Compound & Symmetry & Case & Functional & Total magnetic moment difference (cell with one vacancy minus perfect cell) [μ_B] \\
\hline
V2WO6 & P42/mnm & neutral O vacancy & r2SCAN & 0.00 \\
monoclinic CsBiSiS4 & No. 14 & neutral Si-site vacancy & r2SCAN & 0.00 \\
hexagonal Zr4AlC3 & No. 194 & neutral Al-site vacancy & r2SCAN & 0.00 \\
cubic Cd3ZnTe4 & No. 215 & neutral Cd-site vacancy & r2SCAN+rVV10 & 0.00 \\
rhombohedral bismuth arsenide (BiAs) & No. 160 & neutral As-site vacancy & r2SCAN+rVV10 & 0.85 \\
α-gallium germanium telluride & - & neutral Te-site vacancy & r2SCAN & 0.00 \\
hexagonal Hf3Al3C5 & No. 194 & neutral C-site vacancy & PBEsol & 0.00 \\
InGaS3 & Cmc21 & neutral S vacancy & HSE06+D3 & 0.00 \\
monoclinic zirconium triselenide (ZrSe3) & No. 11 & neutral Se-site vacancy & HSE06+D3 & 0.00 \\
Ag2HgGeTeS3 & P1 & neutral Ag vacancy & r2SCAN+rVV10 & 0.00 \\
rhombohedral Mg5Ta3N8 & No. 166 & neutral N-site vacancy & r2SCAN & 0.00 \\
Li2NiMnTi2O8 & C2/m & neutral O vacancy & r2SCAN+U & 2 \\
rhombohedral Cd2FeSbO6 & No. 146 & neutral O-site vacancy & r2SCAN+U & 0.00 \\
ScRuZn2 & I4/mmm & neutral Sc vacancy & r2SCAN & 0.00 \\
orthorhombic copper germanium telluride (Cu2GeTe3) & No. 44 & neutral Cu-site vacancy & r2SCAN+rVV10 & 0.00 \\
TaNb5C6 & C2/m & neutral C vacancy & r2SCAN & 0.00 \\
cubic Na3AsSe3 & No. 198 & neutral As-site vacancy & r2SCAN+rVV10 & 1 \\
cubic Ba2NiReO6 & No. 225 & neutral O-site vacancy & r2SCAN & 0.00 \\
orthorhombic MgZn2S3 & No. 36 & neutral Zn-site vacancy & r2SCAN+rVV10 & 0.00 \\
rhombohedral Ni2CoTi3(PO4)6 & No. 146 & neutral O-site vacancy & r2SCAN+U & 0.00 \\
CuMg2GaSe4 & I-42m & neutral Ga vacancy & r2SCAN+rVV10 & 2.9 \\
K2NaAlAs2 & Ibam & neutral Al vacancy & r2SCAN & 3 \\
rhombohedral Sc3MoO6 & No. 148 & neutral Mo-site vacancy & r2SCAN+U & 2 \\
tetragonal AgCdGaTe3 & No. 122 & neutral Cd-site vacancy & r2SCAN+rVV10 & 0.00 \\
tetragonal MgCdZn2O4 & No. 121 & neutral Zn-site vacancy & r2SCAN+rVV10 & 1.99 \\
tetragonal Mn14FeCo & No. 123 & neutral Co-site vacancy & r2SCAN & -1.01 \\
3R-cuprous ferrite & - & neutral O-site vacancy & r2SCAN+U & 0.00 \\
orthorhombic cadmium uranate (CdUO4) & No. 65 & neutral O-site vacancy & r2SCAN & 0.00 \\
monoclinic CuHg2InSe4 & No. 8 & neutral Se-site vacancy & r2SCAN+rVV10 & 0.00 \\
Cr2AlC MAX phase & P63/mmc & neutral Al vacancy & LDA & 0.00 \\
trigonal Hf3C2N & No. 164 & neutral N-site vacancy & r2SCAN & 0.00 \\
chalcopyrite zinc germanium arsenide & - & neutral Zn-site vacancy & r2SCAN & 0.00 \\